Simulation summary

TlAg3Mg8Ga4Se16 [Imm2] was studied in HSEsol, where its net moment equals 0.00 μB/atom.
Within DFT-r2SCAN, orthorhombic Co15Ge2Si3 [Immm, No. 71] is found to have a shear modulus of 93 GPa and a Young's modulus of 243 GPa.
Within r2SCAN+rVV10, trigonal Sr7Mg4Cd13As16 [P-3m1, No. 164] is found to have a net moment of 0.00 μB/atom.
Within DFT-r2SCAN, cubic Zn4Be3Si3O12 [P-43n, No. 218] is found to have a density of 3.88 g/cm³, an energy above competing phases of 86 meV/atom and a cohesive energy of 5.40 eV/atom.
In experiments on BiSe (P-3m1), the density is 7.98 g/cm³. BiSe [R3m] was studied in r2SCAN+D4, where its density equals 8.02 g/cm³, its energy above competing phases equals 57 meV/atom and its states at Fermi level equals 0.28 per eV per atom.
Within DFT-r2SCAN, cubic Nb4Co3NiSn4 [P-43m, No. 215] is found to have a density of 8.57 g/cm³, an energy above competing phases of 27 meV/atom, a cohesive energy of 5.03 eV/atom and a states at Fermi level of 0.54 per eV per atom.
Ge6Ir4Te3Se3 [R-3] was studied in r2SCAN+rVV10, where its net moment equals 0.00 μB/atom.
LiAs3O8 [P2/c] was studied in r2SCAN+rVV10, where its density equals 5.38 g/cm³ and its cohesive energy equals 4.18 eV/atom.
Within DFT-r2SCAN, the (11-20) surface of Ni2In3 [P-3m1] is found to have an adsorption energy of whole H2O in r2SCAN of -0.30 eV.
Within the study of adsorption in HSE06 (starting from r2SCAN's structures), a monoclinic Ag2HgSiSeS3(010) slab [Cm, No. 8] is found to have an adsorption energy of CO by HSE06 of -0.28 eV.
Within DFT-r2SCAN, CsRu2O6 [Fd-3m] is found to have a net moment of 0.00 μB/atom.
Within DFT-r2SCAN, the (111) surface of FeNiB2 [Amm2] is found to have a surface energy of 2.08 J/m2.